At the transition-state theory on optB88-vdW//r2SCAN+rVV10 level, the reaction iPrOH → OiPr* + H* (by O-H scission, opening one of the surface's Si-O bonds; iPrOH = isopropanol) on non-crystalline SiO<sub>2</sub> with 4.1 surface OH groups per square nanometer (1.45 nm² cell, gas at 10 Pa) (remark: r2SCAN+rVV10 missed its lab check on sticking probabilities; a higher saddle may lie on the way; a lower path may exist; one patch of a glass that a learned potential made; the product can fall back, so it assumes a further step that takes 1 s; the slab has a lower form; with estimated vibrations) shows a log10(r<sub>net</sub> / s⁻¹) per site at 150 °C, competing reactions neglected of -3.9, a log10(r<sub>net</sub> / s⁻¹) per site at 250 °C, competing reactions neglected of -4.4, a log10(r<sub>net</sub> / s⁻¹) per site at 350 °C, competing reactions neglected of -5.8 and a log10(r<sub>net</sub> / s⁻¹) per site at 450 °C, competing reactions neglected of -6.8.
At the PBEsol ΔSCF on r2SCAN+rVV10 geometries level, a surface Al atom (bonded to F and 4 O, and to O of the adsorbate; 1.8 Å below the adsorbate-free surface's top heavy atom) beside intact adsorbed CoCp(CO)2 on F-terminated amorphous Al<sub>2</sub>O<sub>3</sub> (7.2 F nm⁻²) (coverage 0.90 per nm²) (remark: its lab check passed, but had no case like this; one small patch, and a learned potential made the glass; the surface is metastable, as it has a lower form; a bond of the surface opens) shows a ΔE<sub>B</sub>(Al 2p3/2) relative to the substrate line of 0.54 eV.
According to r2SCAN+rVV10, GaN (wurtzite), Ca content 8.33% and Ti content 8.33% of cation sites ((0001) film at +2% biaxial strain, one quasi-random Ga40Ca4Ti4N48 cell) has an effective coordination number of Ga of 3.9, an average first-shell bond length of Ga of 1.966 Å, an effective coordination number of Ca of 4.0, an average first-shell bond length of Ca of 2.279 Å, an effective coordination number of Ti of 3.9 and an average first-shell bond length of Ti of 1.955 Å.
At the LC-ωPBE-D3(BJ)/SMD//B3LYP-D4 with no outer waters level, the aqueous conversion of [SrCl(H2O)7]⁺ (square antiprismatic, singlet) to [SrCl(H2O)6]⁺ (pentagonal bipyramidal, singlet) (balanced by liquid water) (remark: not checked against measurements) shows a standard ΔG at 25 °C of -4.1 kJ/mol.
According to r2SCAN-D4//ωB97X-D3(BJ), the gas-phase ligand exchange Rh(cod)Cp + AlH3 → RhH(cod) + AlH2Cp (cod: 1,5-cyclooctadiene) (remark: not checked against measurements) has a ΔH<sub>r</sub>(T = 298 K) of 117.1 kJ/mol.
At the rev-vdW-DF2//r2SCAN+rVV10 level, the reaction N-H* + ZrCp(NMe2)3 → N-Zr(C5H5)(NMe2)2* + HNMe2 (first ligand exchange) on AlN(10-10), with one NH2 on each top Al and one H on each top N (0.93 nm² cell) (remark: not checked against measurements) shows an adsorption energy of the reactant before it reacts (negative values mean binding) of -0.79 eV, a net reaction energy including product desorption, from separated reactants to separated products of -0.29 eV, an overall reaction energy at the best site found, separated reactants to separated products of -0.38 eV and a product-complex energy relative to the separated reactants (products adsorbed, not yet desorbed) of 0.05 eV.
According to PBEsol on r2SCAN+rVV10 geometries, a substrate-free ZrO<sub>2</sub> film 6 cation layers thick, cut parallel to the (010) plane of the monoclinic P21/c crystal (with 1 HCl taken up on each face per 27 Å² cell) (remark: not checked against measurements; sensitive to the arrangement of H) has an unsigned vacuum potential jump ΔV<sub>vac</sub> between opposite faces of 0.00 eV.
According to transition-state theory on ωB97M-V//PBE0-D3(BJ), the gas-phase reaction Zr(NHiPr)(NMe2)3 → Zr(NH2)(NMe2)3 + propene (remark: not checked against measurements) has a log10 of the first-order rate coefficient at the high-pressure limit, in s⁻¹, at 200 °C of -18.4, a log10 of the first-order rate coefficient at the high-pressure limit, in s⁻¹, at 300 °C of -12.9 and a log10 of the first-order rate coefficient at the high-pressure limit, in s⁻¹, at 400 °C of -9.0.